DFT results

At the r²SCAN level, S substituting for Ti at the coincidence interface of C54 TiSi2(001) with bcc Ta(110) (one impurity atom per 1.18 nm², supercell of 6:15 surface unit cells, 10.7° in-plane rotation, 1.6% and 0.2% strain applied to tantalum, indexed with a < b < c) (remark: not checked against measurements; an idealized interface, with no sites tried inside the Ta; the conductor would break within itself first) shows a free-surface segregation energy from a substitutional site in bulk TiSi2 (negative if bound) (solute on the Ta fracture surface) of -6.78 eV. According to r²SCAN, S substituting for Si at the coincidence interface of C54 TiSi2(001) with Ti-terminated TiN(111) (one solute in every 1.38 nm², 7:19 surface cells coincident, 4.2° twist, TiN lattice strained by -3.1% and -3.6%, axes ordered from a (shortest) to c (longest)) (remark: not checked against measurements; an idealized interface, with no sites tried inside the TiN; may not be fully relaxed; the host has moments that may be an artifact; the interface was relaxed in a higher electronic state; the conductor would break within itself first) has a free-surface segregation energy from a substitutional site in bulk TiSi2 (negative if bound) (solute on the TiN fracture surface) of -2.88 eV. According to r²SCAN, Si substituting for Ti at the metastable form of the coincidence interface of C54 TiSi2(001) with N-terminated wurtzite AlN(000-1) (one antisite atom per 0.79 nm², matched at 4:9 surface cells, rotated by 0.1°, AlN strained by 2.5% and 1.9%, with a the shortest axis and c the longest) (remark: not checked against measurements; an idealized interface, with no sites tried inside the AlN; the clean interface may be only metastable; the conductor would break within itself first; includes a transfer of charge that parted faces wouldn't have) has a free-surface segregation energy from a substitutional site in bulk TiSi2 (negative if bound) (antisite atom on the AlN fracture surface) of -6.75 eV. At the r²SCAN level, Mn-for-Ti substitution at the coherent TiSi2(C54)(001)/O-terminated SiO2(α-quartz)(0001) interface (one solute in every 0.59 nm², 1:1 surface cells coincident, 0.1° twist, SiO2 lattice strained by -2.9% and -3.4%, axes ordered from a (shortest) to c (longest)) (remark: not checked against measurements; an idealized interface, with no sites tried inside the SiO2; the fracture surfaces are metastable; the host has moments that may be an artifact; the conductor would break within itself first; the bare oxygen-rich face may have a lower form) shows a free-surface segregation energy from a substitutional site in bulk TiSi2 (negative if bound) (solute on the TiSi2 fracture surface) of -1.58 eV.